Tl2GeSe3 in P-1, triclinic by r²SCAN+rVV10 -> theoretical electronic band gap 1.24 eV [experiment: band gap 1.7 eV (triclinic)]
PtS2Cl8 in P2_1/c, monoclinic by r²SCAN+rVV10 -> theoretical electronic band gap 2.09 eV
FeAlO3 in Pnma, orthorhombic by HSE06 -> theoretical electronic band gap 3.74 eV
Na3Sc2TiTe6 in C2/m by HSE06 -> theoretical electronic band gap 1.21 eV